DFT results

optB88-vdW//rev-vdW-DF2 gives the reaction NHNH* → 2 NH* on Ru(10-15) (remark: the same calculation in rev-vdW-DF2 missed its lab check) a forward activation barrier from the adsorbed reactant of 0.62 eV and an E$_{TS}$ − E(gas-phase reactant) of -2.45 eV.
ωB97M(2)//PBE0-D3(BJ) gives the gas-phase reaction AlHBr2 → AlHBr + Br (remark: not checked against measurements) a bond dissociation enthalpy at 298 K of 422.6 kJ mol⁻¹.
r2SCAN with half a core hole gives an O atom (of a hydroxyl; neighbours In at 2.13 Å (which has 5 O), In at 2.19 Å (6 O); H at 0.979 Å; 0.98 Å from the defect) at interstitial H (charge +1; as a hydroxyl; nearest metals Zn at 2.3 Å, In at 2.5 Å, In at 2.6 Å, Ga at 2.8 Å and Zn at 3.0 Å) in amorphous InGaZnO4 (1 eV broadening, energy scale calibrated to ZnO's measured peak) (remark: not checked against measurements; a learned potential made the glass) an O K-edge XANES peak height (absolute cross section, peak 1 of 2) of 1.08 Mb and an O K-edge XANES peak height (absolute cross section, 2nd of 2 peaks) of 1.05 Mb.
harmonic transition-state theory on RPBE//rev-vdW-DF2 predicts that the reaction CH3C(CH2)O* → CH3CCH2* + O* on Mo(110) has a decadic logarithm of the forward rate coefficient in s⁻¹ at 200 °C of 6.4, a decadic logarithm of the forward rate coefficient in s⁻¹ at 300 °C of 7.6, a decadic logarithm of the forward rate coefficient in s⁻¹ at 400 °C of 8.5 and a lg(k$_{rev}$/s⁻¹) at 300 °C, site-normalised, unit coverages of -5.5.